Computed values

wurtzite GaN [#186], point defect Fᵢ, total spin moment of 1 μB in the 0 charge state and 0 μB in the -1 charge state; DFT (r2SCAN) (remark: one charge is never the lowest (negative U); this method missed its lab check); transition level above valence band (0/-1) 0.16 eV; transition level below conduction band (0/-1) 2.20 eV
clean Ru(0001) surface, H2 adsorbed on a full inhibitor layer of aniline (bound by aniline → C6H6N* + ½ H2; 1.9 per nm²), at a gas pressure of 10 Pa, in a 1.57 nm² simulation cell; transition-state theory on r2SCAN+rVV10 (remark: this method missed its lab check on layers' densities and losses); log10 of the equilibrium fractional coverage by the intact molecule, ignoring reactions (250 °C) -5.2
Ti2AlN [P63/mmc], Cu on N's site; RPBE on r2SCAN geometries (remark: not checked against measurements); solution energy (against bulk Cu and N2) 6.68 eV
freestanding (001)-oriented ZrO₂ thin film 6 cation layers thick, cut from the ferroelectric orthorhombic Pca2_1 phase, P along [001], 1×2 supercell, 2 each of OH⁻ on the (+) polar surface and H⁺ on the (−) polar surface, Zr-site doping with 2 Al plus 1 O vacancy per 53 Å² supercell, Al in cation layer 1 counted from the (−) surface; r2SCAN on r2SCAN+rVV10 geometries (remark: the same calculation in r2SCAN+rVV10 missed its lab check; includes a lasting rearrangement of the host; the doped film is only metastable with the dopants in the middle); segregation energy from the film's middle (negative if favorable) -0.911 eV per Al
amorphous In-Zn-O with In:Zn = 1:2, O atom (bonded to 3 In and 1 Zn at 2.09 to 2.30 Å), defect-free, melt-quenched sample 2; LAK on r2SCAN geometries (remark: such values missed their lab check; a learned potential made the glass); quadrupole coupling C_Q of ¹⁷O -1.91 MHz
amorphous InGaZnO4 with 6.9 OH per nm², reaction O-SiH3* + H2O → O-SiH2(OH)* + H2 (co-reactant's ligand exchange; following O-H* + SiH3(NiPr2) → O-SiH3* + HNiPr2; the grafted Si is bonded to one O of the surface), 1.16 nm² cell; HSE06-D3(BJ)//r2SCAN+rVV10 (remark: r2SCAN+rVV10 missed its lab check on barriers; a higher saddle may lie on the way; one patch of a glass that a learned potential made; the barrier may be largely the molecule's release from another site); activation barrier (from the adsorbed state) 1.52 eV; transition-state energy (relative to the separated reactants) 0.46 eV; reverse barrier (from the adsorbed products) 1.59 eV
Cu₂O(100) with a bridging OH density of 5.6 nm⁻², as a model of the native oxide on Cu, reaction O-H* + Ru(tmm)(CO)3 → O-Ru(CO)3(tmm·H)* (Ru(tmm)(CO)3 = tricarbonyl(trimethylenemethane)ruthenium), slab cell with a surface area of 1.43 nm²; optB88-vdW//r2SCAN+rVV10 (remark: not checked against measurements); reaction energy (from the separated reactants to the adsorbed products) -0.41 eV
non-crystalline In–Ga–Zn oxide with [In]:[Ga]:[Zn] = 1:4:1, O atom (bonded to 2 In and 1 Ga; 3.35 Å from the defect) at an O vacancy holding one H (charge -1; as H on metal; the missing O was bonded to 1 In and 2 Ga; nearest metals Ga at 1.5 Å, In at 1.6 Å, Ga at 2.3 Å, Ga at 3.3 Å and Zn at 3.6 Å); DFT (r2SCAN) (remark: not checked against measurements; a learned potential made the glass; metals trap two of the electrons, and in HSE06 such forms are almost never as stable as charge +1; without the cell's charged background, about 0.2 eV higher per unit of positive charge; with the core hole its sign may differ); initial-state O 1s binding-energy shift (relative to its element's mean in the defect-free film) -0.25 eV; initial-state O 1s binding-energy shift (relative to the same atom without the defect) -0.33 eV